Simulation summary

At the r2SCAN with HSE06 band edges level, Pt on Zr's site in HfZrO4 (space group Cmmm) shows a highest stable charge q of 2 e and a lowest stable charge state of -4 e.
According to HSE06, w-AlN with 2.08% As on the anion sublattice (no applied stress or strain, modeled with an Al48N47As cell) (remark: this method missed its lab check) has a computed energy gap (counting any defect levels) of 4.37 eV.
At the r2SCAN+rVV10 level, an N atom (bonded to 2 C, and to Al of the surface) of intact adsorbed pyridine on OH-terminated α-Al2O3(1-102) with terminal and bridging OH densities of 4.1 and 4.1 nm⁻², respectively (adsorbate coverage of 0.82 per nm²) shows a shortest N–C bond of 1.34 angstrom, a maximum N–C bond length of 1.35 angstrom, a distance from adsorbate N to the bonded surface Al atom of 2.03 angstrom and a perpendicular height above the outermost heavy atom of the adsorbate-free substrate of 0.4 angstrom.
According to r2SCAN with a full core hole, an O atom (neighbours In at 2.10 Å (which has 5 O), In at 2.11 Å (6 O), In at 2.14 Å (5 O), In at 2.34 Å (6 O); 2.11 Å from the defect) at an O vacancy (charge +2; the missing O was bonded to 4 In; nearest metals In at 2.1 Å, In at 2.4 Å, In at 2.6 Å, In at 3.1 Å and In at 3.1 Å) in amorphous indium-zinc oxide (5:1 In:Zn) (broadening = 1 eV, energy calibrated to expt. ZnO peak) (remark: such values missed their lab check; a learned potential made the glass) has a X-ray absorption onset E_onset at the O K edge (0.25 Mb criterion) of 531.79 eV, an O K-edge XAS centroid (528–548 eV) of 538.48 eV, a position of the 1st of 3 absorption peaks at the O K edge of 533.6 eV, an O K-edge absorption peak energy (2nd of 3 peaks) of 539.5 eV and an O K-edge XAS peak energy E_peak (3rd of 3) of 542.8 eV.
At the r2SCAN level, one impact of a neutral 5 eV F atom on uncovered TiN(100) substrate (at normal incidence, lateral offsets 1.08 Å from N at the top and 1.12 Å from Ti 0.2 Å down from the top, surface at 0 K) (remark: not checked against measurements; one trajectory, not a mean) shows a permanent energy change from the F impact (relaxed slab with the F and any ejected species at rest, vs. untouched slab and free projectile) of -5.39 eV.
According to PBE0-D3(BJ)/SMD//B3LYP-D4, the Si–N bond-breaking reaction between HF2⁻ and a cluster mimicking silicon nitride (SiF3-NHSiH3) under aqueous conditions (associative attack at 1 molar etchant, with 6 more water molecules included explicitly) (remark: this method missed its lab check) has a Gibbs free energy of association of the separated reactants into the reactant complex at 25 °C of 30.6 kJ/mol, a ΔG of the first intermediate (adduct) vs. separated reactants at 25 °C of 4.6 kJ/mol, a Gibbs free energy change from the isolated reactants to the second transition state (involving 4 H transfers) at 25 °C of 6.6 kJ/mol, a free energy of intermediate 2 (an adduct) with respect to the isolated reactants at 25 °C of 0.6 kJ/mol, a relative free energy of TS3 (2 H transfers, 25 °C, isolated reactants = 0) of 4.0 kJ/mol and a G_rel of the 3rd intermediate (adduct, T = 25 °C, zero at isolated reactants) of -6.7 kJ/mol.
At the PBEsol level, the band of the rock of CH3 bonded to N (the 2nd highest in wavenumber of 4 such; 3 modes per cell) at the reacting site after the step C-H* + Hf(NMe2)4 → C-Hf(NMe2)3* + HNMe2 on diamond(111), with one H on each top C atom (0.9 nm² cell) (remark: the product may have lower forms) shows a harmonic freq. (intensity-weighted avg.) of 1099 cm-1.
At the r2SCAN+rVV10 level, polar orthorhombic (Pca21) Hf0.5Zr0.5O2 with Mg on 6.25% of the cation sites and compensating vacancies on 3.12% of the O sites ((001) film at -2% biaxial strain, one quasi-random Hf15Zr15Mg2O62 cell, uniform polarization reversal with oxygen crossing the cation planes, through Pbcm) (remark: not checked against measurements) shows a transition-state energy for polarization switching, relative to the initial polar state of 143.9 meV per formula unit, an energy offset of the reversed-polarization state from the starting state, without dopant migration of 18.6 meV per formula unit and a switched charge density along c divided by two (Ps) of 69.9 μC/cm2.
At the HSE06 on r2SCAN geometries level, an extra Ge atom in porous OSG (SiCOH) with CH3:Si = 2:3 (mean over the most stable site of each cell) (remark: not checked against measurements; the glass is a bond-switching model) shows a (2+/+) thermodynamic transition level above the valence band edge of 2.25 eV and a (+/0) thermodynamic transition level above the valence band edge of 2.43 eV.
At the DD-PBE0 on HSE06 geometries level, the Sc–W complex (Sc_{Hf}–W_{Hf}) in monoclinic HfO2 (charge 0, spin 1/2, about C1 symmetry, nucleus: Hf with 7 O at 2.04 to 2.29 Å, 3.39 Å from the atom with the most spin) shows a net spin within the atom's Voronoi cell of 0.008 electrons.
At the r2SCAN+rVV10 on rev-vdW-DF2 geometries level, an ordered monolayer of the phosphonic acid C12H27O3P (R-PO(OH)2 → RPO3H* + H*, R = dodecyl, H* on a surface anion) on bare β-Ga2O3(010) (1.46 molecules per nm², 1 per cell) (remark: this kind of calculation missed its lab check; such changes were mostly too negative; protons moved, so the layer isn't quite the equation's product) shows a Φ_coated − Φ_uncoated (step in E_vac at zero band bending) of 0.25 eV.
According to r2SCAN+rVV10//rev-vdW-DF2, the reaction CH3OH* → CH3* + OH* on Ir(111) precovered with 3.1 acac per nm² (1.61 nm² cell, acac: acetylacetonate) (remark: the same calculation in rev-vdW-DF2 missed its lab check on clean surfaces' barriers; the layer has a lower arrangement that the search missed; the search may have missed a lower arrangement of the layer; only an estimate, as no saddle converged) has an Ea from the adsorbed reactant of 1.33 eV and an ETS − E(gas-phase reactant) of 0.81 eV.
At the PBEsol level, amorphous solid Ni72Al18O10 (melt-quenched, collinear ferromagnetic initialisation) (remark: its elements have begun to separate, so it may depend on the cell's size; a learned potential made the glass) shows a separation of the closest pair of O atoms of 2.38 angstrom, a minimum O–Al pair distance r_min of 1.76 angstrom, a minimum O–Ni pair distance r_min of 1.84 angstrom, a separation of the closest pair of Al atoms of 2.64 angstrom, a minimum Al–Ni pair distance r_min of 2.27 angstrom and a separation of the closest pair of Ni atoms of 2.21 angstrom.
According to HSE06, the Be–vacancy complex (Be_{Ga}–v_{Sb}) in GaSb-I (charge-state-specific ground-state geometry) (remark: not checked against measurements) has an ε(+2/0) − E_VBM at ΔV/V = -1.5% (hydrostatic) of 0.003 eV, an ε(+2/0) − E_VBM at ΔV/V = +1.5% (hydrostatic) of 0.213 eV, a charge transition level ε(+2/0) relative to the VBM at +2% biaxial strain in the (001) plane, most favorable defect orientation of 0.095 eV and a (+2/0) charge transition level above the VBM at +1% strain under uniaxial stress along [110], most favorable defect orientation of 0.100 eV.
At the rev-vdW-DF2 level, the band of the bend of NH bonded to two Si (mixed with the torsion of NH2 bonded to Si; the 3rd highest in wavenumber of 3 such; one mode per cell) at the reacting site before the step N-HfCl3* + NH3 → N-HfCl2(NH2)* + HCl (earlier: HfCl4 binds at N-H and loses Cl as HCl) on β-phase Si3N4 (0001) surface with areal densities of 6.0 NH2/nm² and 6.0 NH/nm² (supercell cross-section 1.5 nm²) (remark: such values missed their lab check in r2SCAN+rVV10) shows a harmonic frequency ω of 679 cm-1.
According to optB88-vdW//rev-vdW-DF2, the reaction CH2N* → HCN* + H* on Al/Cu-terminated η2-CuAl(001) (axes b < c < a) (remark: the same calculation in rev-vdW-DF2 missed its lab check) has an Ea from the adsorbed reactant of 1.23 eV.
According to unimolecular rate theory on r2SCAN-D4//PBE0-D3(BJ), gaseous Co(Me-amd)2 (10 Pa in 100 Pa of N2, Me-amd: N,N'-dimethylacetamidinate) (remark: the same calculation in ωB97M-V missed its lab check on main-group rates; a ground state's spin is unsure) has a log10 of an upper bound on the total one-step unimolecular decomposition rate in s⁻¹ at 100 °C of -15.4, a log10 of an upper bound on the total one-step unimolecular decomposition rate in s⁻¹ at 200 °C of -8.3, a log10 of an upper bound on the total one-step unimolecular decomposition rate in s⁻¹ at 300 °C of -3.6 and a log10 of an upper bound on the total one-step unimolecular decomposition rate in s⁻¹ at 400 °C of -0.1.
According to PBEsol, the band of the S-H stretch of weakly hydrogen-bonded SH bonded to Zn (one mode per cell) on zinc-blende ZnS(110) with 1 ML of H2S (one per surface Zn), one-third dissociated into SH and H (supercell cross-section 1.2 nm²) (remark: not checked against measurements; rough, from few k-points) has an IIR per cell (in-plane, x + y) of 640 km/mol.
At the HSE06 on r2SCAN geometries level, an In atom (neighbours O at 2.11, 2.18, 2.21, 2.22, 2.28 and 2.39 Å; nearest metal Zn at 3.06 Å; 5.0 Å from the defect) at an O vacancy (charge +1; the missing O was bonded to 2 In, 1 Ga and 1 Zn; nearest metals Ga at 2.2 Å, Zn at 2.2 Å, In at 2.4 Å, In at 2.7 Å and In at 3.2 Å) in amorphous InGaZnO_x (In/Ga/Zn molar ratio 2/1/1) (remark: not checked against measurements; a learned potential made the glass; this method's Ga and In couplings were 30 to 70% too small in two measured radicals; the isotropic part lacks core polarization; this form is never the stable one in HSE06) shows an a_iso(¹¹⁵In) of 64.4 MHz, a principal ¹¹⁵In hyperfine coupling constant of least magnitude of 62.3 MHz, a principal hyperfine parameter Aii of ¹¹⁵In (second largest in magnitude) of 62.5 MHz and a principal ¹¹⁵In hyperfine coupling constant of greatest magnitude of 68.4 MHz.
According to r2SCAN+rVV10, the band of the Hf-O stretch of O bonded to C and Hf (mixed with the O-C stretch of CH3 bonded to O; one mode per cell) at the reacting site after the step O-H* + O-Hf(OMe)3* → (O)2Hf(OMe)2* + MeOH (earlier: Hf(OMe)4 monomer binds at O-H and loses OMe as MeOH) on a-SiO2 surface at a coverage of 4.1 OH/nm² (supercell cross-section 1.5 nm²) (remark: not checked against measurements; one small patch, and a learned potential made the glass; the product may have lower forms) has an IR intensity per cell with the field normal to the surface of 46 km/mol.
At the r2SCAN ΔSCF on r2SCAN+rVV10 geometries level, a surface O atom (bonded to 3 Mo, and to Mo of the adsorbate; 0.1 Å above the adsorbate-free surface's top heavy atom) beside the adsorbed product of the step MoO2Cl2 → MoO2Cl* + Cl* on half-monolayer (2×1) phase of O in triply coordinated sites on Mo(110) (adsorbate coverage of 0.89 per nm²) (remark: its lab check passed, but had no case like this; the product may have lower forms) shows an O 1s core-level binding energy relative to EF (calibrated against one experimental peak) of 530.87 eV.
According to PBE0-D3(BJ) on r2SCAN+rVV10 geometries, the reaction Ga-O + CH3OH → Ga-OCH3 + H-O of one molecule with one Ga-O bond in amorphous InGaZnO4 (at one 1.91 Å bond picked for a low transition state, with the attacked Ga bonded to 5 O, and the leaving O to 2 Ga and 1 In at angles of 104° and 105° to the bond) (remark: the same calculation in r2SCAN+rVV10 missed its lab check on reaction energies; a learned potential made the glass; other bonds change too; the search is unsure in glasses with a metal) has a reaction energy relative to the gas-phase molecule and the pristine glass (negative = exothermic) of 0.61 eV.
According to LC-ωPBE-D3(BJ)/SMD//B3LYP-D4 with no outer waters, the aqueous conversion of [TiO(C3H4O3)(OH)2]²⁻ (distorted trigonal bipyramidal, singlet, ligand bound by 1 alcohol O and 1 carboxyl O) to [Ti(C3H4O3)(OH)4]²⁻ (octahedral, singlet, ligand bound by 1 alcohol O and 1 carboxyl O) (balanced by liquid water; ligand, in any protonation state: L-lactate) (remark: not checked against measurements) has a standard free energy change ΔG° at 25 °C of 21.7 kJ/mol.
According to r2SCAN, a Zn atom (with a share of the trapped electrons; neighbours O at 2.02, 2.03 and 2.16 Å; nearest metal Zn at 2.34 Å; 2.7 Å from the defect) at interstitial H (charge -1; as a hydroxyl; nearest metals Zn at 2.4 Å, Zn at 2.4 Å, Zn at 2.4 Å, Zn at 2.7 Å and Ga at 2.9 Å) in amorphous gallium-zinc oxide (1:2 Ga:Zn) (remark: not checked against measurements; a learned potential made the glass; it may ionize in a larger cell; metals trap two of the electrons, and in HSE06 such forms are almost never as stable as charge +1; includes a lasting rearrangement of the glass; without the cell's charged background, about 0.2 eV higher per unit of positive charge; with the core hole its sign may differ) has an initial-state Zn 1s core-level shift (CLS) from the mean Zn binding energy in the defect-free film of 0.36 eV and a Zn 1s binding energy shift in the initial-state approximation, relative to the same atom without the defect of 0.09 eV.